DFT results

cleavage of the bond between Al and one CH$_3$CH(CH$_2$)CH$_3$ ligand in Al(CH$_3$CH(CH$_2$)CH$_3$)2(Me-amd)* yielding Al(CH$_3$CH(CH$_2$)CH$_3$)(Me-amd)* and CH$_3$CH(CH$_2$)CH$_3$* on the Al/Rh termination of RhAl(110), Me-amd: N,N'-dimethylacetamidinate / optB88-vdW//rev-vdW-DF2 (remark: the same calculation in rev-vdW-DF2 missed its lab check) / forward activation barrier from the adsorbed reactant 0.39 eV / transition-state energy referenced to the vapor-phase reactant -1.70 eV
CCCC* + C2* formation from open-chain C6* on the Ru(0001) slab, chain-C6: a chain of bare carbon atoms / harmonic transition-state theory on optB88-vdW//rev-vdW-DF2 (remark: the same calculation in rev-vdW-DF2 missed its lab check on barriers) / log10 of the forward rate constant in s⁻¹ at 200 °C -1.7 / log10 of the forward rate constant in s⁻¹ at 300 °C 0.8 / log10 of the forward rate constant in s⁻¹ at 400 °C 2.5 / base-10 logarithm of the per-site reverse rate constant in s⁻¹ at 300 °C and unit coverages 1.4
wurtzite GaN with B on 16.7% of the cation sites, stress-free, one quasi-random Ga40B8N48 cell, single domain / r2SCAN meta-GGA (remark: not checked against measurements) / elastic modulus C11 402 GPa / elastic modulus C12 140 GPa / elastic modulus C13 99 GPa / elastic modulus C33 399 GPa / elastic modulus C44 109 GPa
interstitial O in loosely packed, low-density amorphous InGaZnO$_4$ (5.53 g/cm³), at a site where it rests at charge 0 as a peroxide ion, with O bonded to Zn at 2.00 Å, Ga at 2.05 Å, In at 2.38 Å, and O bonded to Zn at 1.97 Å, Zn at 2.11 Å / HSE06 hybrid DFT (remark: a learned potential made the glass; not checked against measurements, and a related check on crystals missed; one site in one model; includes a lasting rearrangement of the glass) / (0/2−) thermodynamic transition level above the valence band edge 1.53 eV
C$_2$H$_2$-adsorbed α-quartz SiO$_2$ (0001) surface, 9.7 geminal silanol groups/nm², molecular adsorbate, areal density 0.70 nm⁻² / HSE06-D3//r2SCAN+rVV10 (remark: the same calculation in r2SCAN+rVV10 missed its lab check) / E$_{ads}$ (negative for stable adsorption) -0.24 eV
bare Ta(110) substrate, ordered monolayer of the thiol C6H6S (R-SH → RS* + ½ H2, R = phenyl), packing density 5.21 molecules/nm², 2 per supercell / r2SCAN+rVV10 on rev-vdW-DF2 geometries (remark: not checked against measurements) / ΔE$_{rxn}$ per molecule (vs uncoated surface + gas, negative if favourable) -3.21 eV / substrate work function before coating 5.02 eV
ReAl$_6$ in Cmcm, no. 63, monocrystalline with (100) top facet, current flow along [010], zero surface specularity / r2SCAN + a Boltzmann size-effect model (remark: not checked against measurements; its bulk resistivity comes from a calculation that missed its lab check) / 295 K resistivity of a square nanowire, 5 nm × 5 nm cross-section 90.1 μΩ cm / 295 K resistivity of a square nanowire, 10 nm × 10 nm cross-section 64.3 μΩ cm / 295 K resistivity of a square nanowire, 20 nm × 20 nm cross-section 51.5 μΩ cm
Y,Ta:Hf$_{0.5}$Zr$_{0.5}$O$_2$, orthorhombic Pbcn, 12.5% Y + 12.5% Ta on cation sites, σ = 0, single SQS configuration, Hf$_{12}$Zr$_{12}$Y$_4$Ta$_4$O$_{64}$ / r2SCAN+rVV10 / mean Bader charge on Y atoms 2.26 e / mean Bader charge on Hf atoms 2.73 e / mean Bader charge on Zr atoms 2.70 e / mean Bader charge on Ta atoms 3.04 e / mean Bader charge on O atoms -1.35 e
isolated neutral Ne–S diatomic system, lowest electronic state found, relative to the separated-atom limit / scalar-relativistic Hartree-Fock (remark: not checked against measurements) / interatomic potential energy U(r) at r = 0.8 Å 88.20 eV / interatomic potential energy U(r) at r = 0.9 Å 53.20 eV / interatomic potential energy U(r) at r = 1 Å 33.20 eV / interatomic potential energy U(r) at r = 1.1 Å 21.44 eV / interatomic potential energy U(r) at r = 1.2 Å 14.37 eV / interatomic potential energy U(r) at r = 1.3 Å 10.02 eV
aqueous [VF7]²⁻, pentagonal bipyramidal, singlet / ωB97M-V/SMD//B3LYP-D4 with no outer waters / highest occupied molecular orbital (HOMO) energy -10.621 eV / LUMO energy (may be a diffuse state) -1.647 eV / ΔE$_{solv}$ (continuum model) -845.0 kJ/mol / dipole moment in the center-of-mass frame 0.01 D
4H-SiC, Co dopant on a Si site, 4H, Si(h) site, charge state -2, 3 unpaired electrons, free-carrier scattering neglected, directionally averaged / PBEsol (partly with r2SCAN force constants) + T-matrix and Boltzmann transport (remark: the same calculation in r2SCAN missed its lab check on dopants that give free carriers; the defect's scattering is probably a little low; leaves out scattering by the defect's spin or reorientation; from a small supercell, whose images affect the defect strongly) / critical defect concentration for a 10% drop in κ$_L$ at 300 K 3.5e+18 cm^-3 / critical defect concentration for a 50% drop in κ$_L$ at 300 K 8e+19 cm^-3
α-Al$_2$O$_3$(0001) hydroxylated to 15.3 bridge-bonded OH per nm², ordered monolayer of the silanetriol C11H26O3Si (O-H* + R-Si(OH)3 → O-Si(OH)2R* + H2O, R = undecyl), packing density 3.41 molecules/nm², 2 per supercell / optB88-vdW on rev-vdW-DF2 geometries (remark: this kind of calculation missed its lab check; such changes were mostly too negative; the silanes aren't cross-linked) / Φ$_{coated}$ − Φ$_{uncoated}$ (step in E$_{vac}$ at zero band bending) 1.49 eV
gas-phase reaction Co(Me-amd)3 → Co(Me-amd)2 + Me-amd, Me-amd: N,N'-dimethylacetamidinato / ωB97M-V//PBE0-D3(BJ) (remark: not checked against measurements; the functionals disagree widely; a ground state's spin is unsure) / ΔH$_{diss}$(298 K) of the bond 169.1 kJ/mol / Gibbs energy change on reaction at 298 K and 1 bar 102 kJ/mol / Gibbs energy change on reaction at 500 K and 1 bar 53 kJ/mol / Gibbs energy change on reaction at 700 K and 1 bar 4 kJ/mol
cubic (zinc blende) AlN with 2.08% cation substitution by Zn and 2.08% anion substitution by O, σ = 0, single SQS configuration, Al$_{47}$ZnN$_{47}$O / r2SCAN+rVV10 (remark: not checked against measurements) / unit-cell dimension a 4.368 angstrom
the aqueous oxidation of the Ga-As bond of Ga(OH)2(H2O)-AsH2 (a cluster model of GaAs) by H2O2, no further explicit waters, etchant at 1 mol/L, multistep oxidation / r2SCAN-D4/SMD//B3LYP-D4 (remark: this method missed its lab check; includes the metal's uptake of water; the metal may hold too few waters) / free energy of the pre-reaction complex with respect to the isolated reactants at 25 °C 6.3 kJ/mol / Gibbs energy of the first transition state relative to the separated reactants (Ga-O forms, Ga-O breaks and H transfer, 25 °C) 51.6 kJ/mol / Gibbs free energy of the intermediate (bond intact, new non-water ligand on the metal) relative to the separated reactants at 25 °C 6.3 kJ/mol / Gibbs energy of the second transition state relative to the separated reactants (Ga-O forms, As-O forms, Ga-As breaks, O-O breaks and 2 H transfers, 25 °C) 65.5 kJ/mol / relative Gibbs energy of the post-reaction complex (25 °C, separated reactants as zero) -302.3 kJ/mol
Si(001) with an overlayer of Si$_4$O$_5$N$_2$, Si atom (bonded to 3 O at 1.64 to 1.68 Å and 1 Si at 2.56 Å; 1.3 Å from the defect's centre; 3.8 Å into the amorphous Si4O5N2 from the interface) at an O vacancy (charge 0; 2.7 Å into the amorphous Si4O5N2 from the interface) in a stack / HSE06 ΔSCF (remark: atoms' shifts narrowly missed their lab check; one small model of the interface; the frozen core made Si's shifts 12% too large in test molecules; includes this model's interface dipole) / ΔE$_B$(Si 2p) referenced to the mean E$_B$ inside the Si without the defect 3.37 eV
cation-codoped polar orthorhombic HfO$_2$ containing Sc (12.5% of cation sites) and Nb (12.5% of cation sites), σ = 0, single SQS configuration, Hf$_{24}$Sc$_4$Nb$_4$O$_{64}$ / r2SCAN meta-GGA / tr(ε^S)/3 (static, relative) 24.1 / low-frequency dielectric constant along [100], the long axis, at constant strain 21.2 / low-frequency dielectric constant along [010], clamped cell 26.1 / static dielectric constant parallel to the polarization axis c at constant strain 24.9
wurtzite-structure AlN containing 4.17 at.% strontium and 4.17 at.% silicon relative to total cations, σ = 0, single SQS configuration, Al$_{44}$Sr$_2$Si$_2$N$_{48}$ / HSE06 hybrid DFT / v$_L$ along c at constant D 10.63 km s⁻¹
bare, unpassivated ($\bar{1}$11) surface of the monoclinic polymorph of ZrO$_2$, Cl atom (bonded to Hf, and to 2 Zr of the surface) of intact adsorbed HfCl4, adsorbed at an areal density of 0.75/nm² / r2SCAN on r2SCAN+rVV10 geometries (remark: partly dissociated, with a bond stretched by over 18%) / ground-state q$_{Bader}$(Cl) -0.73 e / net Bader charge of the core-ionized chlorine atom, core-hole charge included 0.00 e / core-hole-induced increase in the adsorbate's Bader electron count (overestimates CT) 0.19
Cl substituting for Al at the coincidence interface of Al3Sc(111) with Si-terminated 3C-SiC(111), one solute atom per 1.16 nm², matched at 4:13 surface cells, rotated by 13.9°, SiC strained by 4.1% and 4.1% / RPBE (remark: the same calculation in r2SCAN missed its lab check; an idealized interface, with no sites tried inside the SiC; the conductor would break within itself first) / Rice-Wang change in work of separation per solute atom, solute on the Al$_3$Sc fracture surface (negative if embrittling) -1.62 eV
isolated neutral Sr–Pb diatomic system, lowest electronic state found, relative to the separated-atom limit / scalar-relativistic r2SCAN (remark: not checked against measurements) / interatomic potential energy U(r) at r = 0.8 Å 720.6 eV / interatomic potential energy U(r) at r = 0.9 Å 446.6 eV / interatomic potential energy U(r) at r = 1 Å 284.8 eV
reaction Ti(CH3)2(Cp)* → Ti(CH3)2* + (Cp)* on Si-terminated C49-TiSi2(021) (axes a < c < b) / harmonic transition-state theory on rev-vdW-DF2 (remark: this method missed its lab check on barriers) / log10 of the forward rate constant in s⁻¹ at 200 °C -3.4 / log10 of the forward rate constant in s⁻¹ at 300 °C -0.4 / log10 of the forward rate constant in s⁻¹ at 400 °C 1.8
the aqueous cleavage of the Si-Ge bond of SiH(OH)2-GeH3 (a cluster model of SiGe) by F⁻, 3 further explicit waters, etchant at 1 mol/L, associative path / LC-ωPBE-D3(BJ)/SMD//B3LYP-D4 (remark: this method missed its lab check; the change with temperature is unreliable; ωB97M-V's barriers for Ge and SiGe are far above those from measured etch rates) / common logarithm of the transition-state theory (TST) rate per bond per second in 1 molar etchant at 80 °C 3.7
monoclinic HfO2 in P21/c, Au on Hf's site, net spin 1 μB at charge +2 and 0 μB at charge +1 / HISS (remark: such values missed their lab check) / spectral width of the emission at T = 0 K (e⁻ capture, initial q = +2) 0.54 eV
bare Cu(111), reaction AlMe3 → C3H8Al* + H* (by C-H scission; AlMe3 = trimethylaluminium) at a full inhibitor layer of butanethiol (bound by BuSH → C4H9S* + ½ H2; 6.1 per nm²), less one molecule per cell,, 1.48 nm² cell / r2SCAN+rVV10 (remark: not checked against measurements) / reaction energy to the adsorbed products, relative to the separated reactants -0.46 eV
SrHfO$_3$ perovskite (2 Y_Sr + 1 Sr vacancy per 8 f.u.), most stable configuration found, stress-free, Pm symmetry, pseudocubic setting (a ≤ b ≤ c) / r2SCAN+rVV10 (remark: not checked against measurements; includes local shifts around the defects) / average polar displacement of Hf along a 0.032 angstrom / mean Hf polar displacement along the b axis 0.000 angstrom / c component of the average Hf polar displacement 0.035 angstrom / polarization P from ionic displacements and formal charges 11.9 μC/cm²
C15 V$_2$Ta, cell and coordinates from the r²SCAN meta-GGA / PBEsol + Boltzmann transport with a constant mean free path (remark: the same calculation in r2SCAN missed its lab check) / apparent carrier density 1/(e·abs(⟨R$_H$⟩)) at 295 K 2.22 ×10²² cm⁻³ / μ$_H$/λ at 295 K (mean free path λ in nm) 3.12 cm²/Vs
bare anatase TiO2(101), recoil ejection of O from the surface, outward normal impulse on the oxygen atom, bound to the surface via 3 titanium neighbors and recessed 0.64 Å from the highest atom, recoil energy 10.32 eV, one trajectory in a 1.16 nm² cell at 0 K / r2SCAN molecular dynamics / mag. moment on the O (atomic spheres, 4.89 fs) 0.00 μ_B / mag. moment on the O (atomic spheres, 10.25 fs) 0.00 μ_B / mag. moment on the O (atomic spheres, 15.62 fs) 0.00 μ_B / mag. moment on the O (atomic spheres, 23.82 fs) 1.03 μ_B / mag. moment on the O (atomic spheres, 33.96 fs) 1.19 μ_B / mag. moment on the O (atomic spheres, 44.33 fs) 1.29 μ_B
amorphous In-Ga-Zn-O (In:Ga:Zn = 5:1:6), O atom (bonded to 2 In and 2 Zn; 3.08 Å from the defect) at interstitial H (charge +1; as a hydroxyl; nearest metals Zn at 2.2 Å, Zn at 2.5 Å, In at 2.6 Å, In at 2.7 Å and Ga at 2.9 Å) / r2SCAN meta-GGA (remark: such values missed their lab check; a learned potential made the glass) / ¹⁷O quadrupolar coupling constant C_Q 3.49 MHz / electric field gradient asymmetry parameter 0.07
trigonal V$_6$C$_5$ / RPBE//rev-vdW-DF2 (remark: not checked against measurements) / enthalpy of formation at 298 K (harmonic approximation) -0.568 eV per atom
chlorine-covered silicon (001) 2×1 surface, reaction Ge (second layer) + Si (top layer) → Ge (top layer) + Si (second layer) (direct exchange between the top two layers; the two bonded atoms swap places directly, with no adatom or vacancy to help), surface supercell of 2.36 nm² / transition-state theory on r2SCAN+rVV10 (remark: not checked against measurements) / log10 of the rate coefficient for crossing the barrier, in s⁻¹, at 400 °C -13.2 / log10 of the rate coefficient for crossing the barrier, in s⁻¹, at 600 °C -7.0 / log10 of the rate coefficient for crossing the barrier, in s⁻¹, at 800 °C -3.2 / log10 of the rate coefficient for crossing the barrier, in s⁻¹, at 1000 °C -0.6
interstitial Sn in amorphous Al$_2$O$_3$, q = +2, average of the lowest-energy sites of the cells / r2SCAN meta-GGA (remark: a learned potential made the glass) / Bader charge of Sn 1.43 e / M$_{tot}$ 0 μ_B